{"formula": "Sb-doped (10-11)[1-210] symmetric tilt GB in hcp Ru", "case": "replacing Ru at the most open boundary site, coverage of one solute atom per 0.66 nm²", "xc": "DFT (r2SCAN)", "remark": "this method missed its lab check", "segregation energy from a substitutional site in bulk Ru (negative if bound) [eV]": -0.12}